Formula, Symmetry, Method, Result
Tl₃TmU₅O₁₈, "P1̄, no. 2", r2SCAN, shear modulus μ 59 GPa; modulus of elasticity in tension 151 GPa
GaTeCl, "P1, no. 1", HISS, calculated Eg (HISS) 3.67 eV; calculated excess of the smallest direct bandgap over the fundamental bandgap at the HISS level 0.21 eV
Sc₄N₃S, "R3̄m, no. 166", r2SCAN, electrical resistivity of a square nanowire 8 nm wide at 300 K (r2SCAN) 30.8 μΩ cm
ThPtAu, "P6̄m2, no. 187", PBE, V/N 22.5 Å^3/atom
PbF₂, "P6₃mc, no. 186", PBEsol, largest e33 over all crystal orientations 1.85 C/m²; piezoelectric charge coefficient d33 along the direction of its maximum 50.3 pC/N; highest longitudinal piezoelectric g constant 175.7 mV m/N; largest shear component of the piezoelectric tensor dij 114.1 pC/N; hydrostatic piezoelectric coefficient dh 30.6 pC/N; max. k_t² 26.7 %
Sr₂Ag₂Te, "P3̄m1, no. 164", r2SCAN+rVV10, magnetization M 0.00 Bohr magnetons per atom
Ca₂TlIn₃, "P3m1, no. 156", "r2SCAN, from the optical spectrum", free-carrier plasma energy 2.06 eV
Cs₂Al[B(OH)₄](OH)₄, "P4̄, no. 81", r2SCAN, ρ 3.06 g/cm^3; decomposition energy (negative if stable) 14 meV/atom; atomisation energy per atom 4.32 eV per atom